Simulation summary

Formula; Symmetry; Case; Theory; Remark; Result
orthorhombic SrLiAs (010) surface; Pnma; 9.0 Å slab; r²SCAN+rVV10; -; surface formation energy 0.8 J/m²
orthorhombic SrBa2Cl6; Immm; -; r2SCAN; -; V/N 31 Å3/atom
YScCSe; R3m; -; EV93; doubtful; "direction-averaged optical dielectric constant 14.56; zero-frequency electronic refractive index (directional average) 3.816"
monoclinic Ta2TiSi2Ge4; C2; -; r2SCAN; -; "ρ 9.088 g/cm3; average nearest-neighbour interatomic distance 2.624 Å; lattice parameter along the a axis 4.867 Å; b 8.470 Å; c 6.706 Å; angle β between the conventional lattice vectors a and c 90.11 degrees"
Sn3Ge2Si7; P3m1; Pb substituting for Sn (site 3 of 3), 1 in 9; HSE06; doubtful: it includes the strain energy of another functional's geometry; substitutional energy 0.7 eV
Ru2YGeSi; -; film, in (100) orientation,, ca. 8 Å thick, outermost ruthenium exchanged for iron; HSE06; -; largest atomic spin magnetic moment 2.925 μ_B
monoclinic BiCaO3 (010) surface; P21/c; 12.0 Å slab; LDA; doubtful: it includes the strain energy of another functional's geometry; surface formation energy 0.8 J/m²
monoclinic BaAs3 (010) surface; P21/c; 7.8 Å slab; rev-vdW-DF2; doubtful: it includes the strain energy of another functional's geometry; surface formation energy 0.6 J/m²
cubic In2Rh (311) surface; Fm-3m; 11.4 Å slab; HSE06; doubtful: it includes the strain energy of another functional's geometry; surface formation energy 1.2 J/m²
epsilon-SnCu3 (001) surface; Pmmn; 9.6 Å slab; HSEsol; -; density of states within about 0.2 eV of the Fermi energy 0.271 states/eV per atom
monoclinic Pt2ZrS2Se4; Cm; Sb substituting for S (Sb_S) (next to 1 Pt and 2 Zr), dopant: Sb, 8.33%; r²SCAN+D3(BJ); -; "lattice parameter along the a axis 18.45 Å; b 3.683 Å; c 5.814 Å; avg. dopant–NN distance (3 neighbors) 2.929 Å; relative change in volume per atom 0.387 %"
monoclinic RhCoMgCa2; C2/c; -; PBEsol; -; net spin moment 0.2 μB/atom